Formula, Symmetry, System, measured, Method, Bulk modulus B0 [GPa]
Mn2Ni3Co5, "Amm2, #38", -, -, SevenNet-l3i5 (machine-learned potential), 206
Ta2TiGe3C6, P3m1, -, -, MACE-MPA-0 (machine-learned potential), 175
Al4NiCoRu2, "P4/mmm, #123", -, -, MACE-MPA-0 (machine-learned potential), 180
Hf3N4, Pnma, -, Hf3N4 (phase not stated): bulk modulus 227 GPa, PBEsol, 220
BiOsCa2O6, "R-3, #148", -, -, PBEsol, 129
ZnCdMg4S6, "P2/m, #10", -, -, PBEsol, 82
Co6TaHfSc4, "I4/mmm, #139", -, -, SevenNet-0 (machine-learned potential), 130
HgMg4S2Te3, R3m, -, -, PET-OMAD-S (machine-learned potential), 42
CoNi5, Cmmm, -, -, PET-OMat-S (machine-learned potential), 197
Zn4TaSc, "P63mc, #186", -, -, r2SCAN, 123
NiRu2Ti, "P4/mmm, #123", in the unit cell of WRu2Ni, -, MACE-MPA-0 (machine-learned potential), 175
AlZnCo2Ru2Ti2, "P-4m2, #115", -, -, r2SCAN, 210
ordered TaW0.2Mo0.8, "P4/mmm, #123", -, -, HSE06, 251
Zn2Ba, "Imma, #74", -, -, PBEsol, 34
Ga5NiEr, "P4/mmm, #123", in the unit cell of ScNiGa5, -, SevenNet-0 (machine-learned potential), 90
CuNa5As2, "R-3m, #166", -, -, MACE-MPA-0 (machine-learned potential), 30
Ti2Cu3Ni, Cmmm, -, -, PBEsol, 150
Bi4Ta3, "I4/mmm, #139", -, -, MACE-MPA-0 (machine-learned potential), 26
NbRb3O8, "I-42m, #121", -, -, r2SCAN, 34
Cd3STe2, P3m1, -, -, PBEsol, 46
Nb3C2, P4/mbm, -, -, HSE06, 287
AuSrSe2, "C2/m, #12", -, -, MACE-MPA-0 (machine-learned potential), 37
ZrHfCN, "P4mm, #99", -, -, PET-OMat-S (machine-learned potential), 234
Sn2Ga3PdCd3, "P-62m, #189", -, -, PET-MAD-S 1.6 (machine-learned potential), 60